Computed values

- Si–F bond cleavage in Si(OH)<sub>3</sub>-F via acid hydrolysis with H<sub>3</sub>O⁺ in water, 3 further explicit waters, etchant at 1 mol/L, associative path: r2SCAN-D4/SMD//B3LYP-D4 (remark: this method missed its lab check; probably too high, as the hydronium must stay beside the bond) Gibbs energy barrier at 25 °C (largest rise from the reactants or any minimum reached first) 90.5 kJ/mol, log10 of the Eyring rate per bond in s⁻¹ (25 °C, 1 mol/L of etchant) -3.1
- SiCl4 adsorbed on Si(100)-(2×1), with one OH and one H on each dimer, and every OH on the same side of the row, coverage 0.85 per nm², intact: CCSD(T)-corrected RPA+rSE//r2SCAN+rVV10 (remark: not checked against measurements) adsorption energy (negative if bound) -0.35 eV
- the gas-phase dissociative ionization e⁻ + ZnH(SMe) → Zn(SMe) + H⁺ + 2 e⁻: ωB97M-V//ωB97X-D3(BJ) (remark: not checked against measurements) thermochemical threshold energy at 0 K 16.80 eV
- wurtzite AlN [P63mc], interstitial N, charge +1, spin 1, about Cs symmetry, nucleus: Al with 4 N at 1.85 to 1.92 Å, 1.92 Å from the atom with the most spin: PBEsol on HSE06 geometries (remark: the isotropic part lacks core polarization) isotropic ²⁷Al hyperfine coupling a 22.2 MHz, axial ²⁷Al hyperfine coupling b (A∥ = a + 2b) 4.38 MHz
- self-supporting (011)-cut sheet of orthorhombic HfO<sub>2</sub> (polar space group Pmn2_1, No. 31) made up of 8 layers of cations, indexed on a 3.4 × 5.1 × 3.8 Å cell, bare, faces named by its polarization as cut: r2SCAN+rVV10 (remark: this method missed its lab check; the film left that phase as it relaxed, and what it became depends on the search; the phase may yet survive in DFT; a lower form may have been missed) change from the bulk in the spacing between cation layers 7 and 8 (counted from the polarization's positive face) 3.6 %
- reaction Mo((CH3)3CN)2(N(CH3)2)2* → Mo((CH3)3CN)2(N(CH3)2)* + N(CH3)2* on Si-terminated hexagonal MoSi2(10-11): RPBE//rev-vdW-DF2 (remark: this method puts whole depositions too far uphill) reaction energy (each species adsorbed separately) -1.97 eV
- InGaZnO<sub>4</sub> quenched into the amorphous state at 270 K ps⁻¹, O atom (bonded to 1 In, 1 Ga and 1 Zn; 2.83 Å from the defect) at interstitial H (charge -1; as H on metal; nearest metals Zn at 1.7 Å, In at 1.8 Å, Ga at 2.5 Å, Zn at 3.3 Å and Zn at 3.3 Å): DFT (r2SCAN) (remark: such values missed their lab check; a learned potential made the glass; usually not the lowest form at this charge) quadrupole coupling C_Q of ¹⁷O 5.15 MHz, field-gradient asymmetry η 0.61
- electron-induced breakup of a free MoHCl<sub>2</sub> molecule into structurally rearranged MoHCl⁺, a neutral chlorine atom and 2 outgoing electrons: B2GP-PLYP-D3(BJ)//ωB97X-D3(BJ) (remark: not checked against measurements) thermochemical threshold energy at 0 K 12.05 eV
- CH<sub>2</sub>C(O)CHC(CH<sub>2</sub>)O/Mo(111): rev-vdW-DF2 (remark: this method missed its lab check) formation energy (against CH4(g), H2O(g) and H2(g)) 2.66 eV
- gaseous WF6(PMe3), name: hexafluoro(trimethylphosphine)tungsten: ωB97M-V//ωB97X-D3(BJ) P 3p share of the orbital emptied by vertical ionization 39 %, F 2p share of the orbital emptied by vertical ionization 22 %, W 5d share of the orbital emptied by vertical ionization 12 %, C 2p share of the orbital emptied by vertical ionization 10 %, H 1s share of the orbital emptied by vertical ionization 7 %, P 3s share of the orbital emptied by vertical ionization 5 %
- hydroxylated α-Al<sub>2</sub>O<sub>3</sub>(0001) with 15.3 bridging OH/nm², reaction O-H* + O-Hf(OH)3* → (O)2Hf(OH)2* + H2O (condensation; following O-H* + HfCl4 → O-HfCl3* + HCl and then O-HfCl3* + H2O → O-HfCl2(OH)* + HCl and then O-HfCl2(OH)* + H2O → O-HfCl(OH)2* + HCl and then O-HfCl(OH)2* + H2O → O-Hf(OH)3* + HCl; the grafted Hf is bonded to one O and two OH of the surface), 1.37 nm² cell: r2SCAN+rVV10 (remark: not checked against measurements) reaction energy (to the separated products) 1.72 eV, reaction energy (to the separated products, at the best site found) 1.54 eV, reaction energy (to the adsorbed products, before desorption) 0.29 eV, desorption energy of the gaseous product 1.44 eV
- GaN, N<sub>i</sub>–B<sub>Ga</sub> pair, charge +1, spin 1, about Cs symmetry, nucleus: Ga with 4 N at 1.96 to 2.03 Å, 3.37 Å from the atom with the most spin: PBEsol on HSE06 geometries (remark: the isotropic part lacks core polarization) isotropic ⁶⁹Ga hyperfine coupling a -8.81 MHz, axial ⁶⁹Ga hyperfine coupling b (A∥ = a + 2b) 1.03 MHz
- P at the Σ3 (111)[1-10] STGB in bcc W, interstitial, 1.44 solute atoms per nm²: r2SCAN + Landauer transport (remark: this method missed its lab check on pure metals' clean boundaries; the functionals differ widely on the added resistance; may not be converged) specific resistance added to the clean boundary's -0.040 fΩ m², specific resistance 1.43 fΩ m², mean electron reflection probability 54.7 %, Landauer conductance per area 0.3828 ×10¹⁵ S/m²
- gas-phase reaction MoOF4 + HOSiH2OSiH2OH → Mo(OSiH2OSiH2OH)(OH)F4, second reactant: a molecular model of a pair of neighbouring silanols; surface modeled: silica: ωB97X-D3(BJ) Hirshfeld charge on the Mo in the first reactant 1.13 e, H-O distance (reacting bond in the second reactant) 0.97 Å, H-O Mayer bond order (reacting bond in the second reactant) 0.93
- α-cristobalite SiO2(101) with 4.9 single silanols per nm², band of the O-H stretch of OH bonded to Si (3 modes per cell) at the reacting site before the step O-H* + Hf(OMe)4 → O-Hf(OMe)3* + MeOH, 1.6 nm² cell: DFT (PBEsol) (remark: such values missed their lab check in r2SCAN+rVV10) harmonic wavenumber (intensity-weighted mean) 3588 cm-1
- CH<sub>3</sub>CC on the silicon-terminated (021) surface of C49-phase TiSi<sub>2</sub> (lattice parameters a < c < b): rev-vdW-DF2 shortest bond from adsorbate C to surface Si 1.89 Å, shortest bond from adsorbate C to surface Ti 2.21 Å, longest C-C bond length within the adsorbate 1.51 Å, C-H bond length within the adsorbate 1.10 Å